Calculated properties

| crystal | space group | case | observed | functional | calculated band gap [eV] |
|---|---|---|---|---|---|
| Cr1 Fe1 Rh2 | Pmmm | - | - | DFT (r2SCAN) | 0.0 |
| K1 O6 Sc1 Zr2 | Amm2 | - | - | DFT (r2SCAN) | 3.9 |
| Ti2CrPt | Fm-3m | on the lattice of Ti2MoPt | - | DFT-PBEsol | 0.0 |
| aluminum tantalate | C2/c | - | - | DFT-PBE | 3.3 |
| Nb1 S8 V1 W2 | Pmm2 | +2% uniaxial strain parallel to [100] | - | DFT-PBE | 0.0 |
| ordered MgGe0.5Si0.5P2 | I-4 | at a pressure of 10 GPa | - | PBE0@PBE | 1.5 |
| yttrium orthoaluminate | Pm-3m | with the lattice vectors of LaAlO3 | - | DFT-PBE | 2.7 |
| Al2PAs | P-4m2 | P-4m2 order with 22% unlike pairs | - | HSE06@PBE | 2.0 |
| ordered MgGe0.5Si0.5O3 | R3 | - | - | SCAN | 5.4 |
| Se1 Te1 W1 | - | isolated sheet | - | HSEsol | 1.7 |
| ordered Ga0.5Al0.5As0.5Sb0.5 | P3m1 | - | - | HSE06@PBE | 0.7 |
| demicheleite-(Br) (bismuth sulfobromide) | - | +1% biaxial strain parallel to (010) | unstrained BiSBr (SbSI type, Pnma): band gap = 1.88 eV | PBE+D3(BJ) | 1.9 |
| HfZr3O8 | Amm2 | - | - | HSE06@PBE | 6.2 |
| ordered In0.75Ga0.25Te0.75Se0.25 | Immm | +2.4% uniaxial strain parallel to [100] | - | DFT (LDA) | 0.0 |
| rocksalt sodium bromide | Fm-3m | -3.6% biaxial strain parallel to (001) | unstrained NaBr (NaCl structure, Fm-3m): band gap = 7.5 eV (approximate value) | PBE+D3(BJ) | 4.4 |
| As6 Ga5 In1 | P3m1 | - | - | PBEsol0 | 1.5 |